DFT results

## isolated slab with 8 metal-atom layers built from bulk P42/nmc Hf0.5Zr0.5O2 in the (100) orientation, indexing cell: 3.6 × 3.6 × 5.2 Å, cation order: alternating Hf/Zr planes, NH3 coverage: 3 per 37 Å² cell on each face
r2SCAN+rVV10 results
remark: not checked against measurements; some molecules are loosely bound and turn easily; sensitive to the arrangement of H
magnitude of the vacuum-level step across the film: 0.00 eV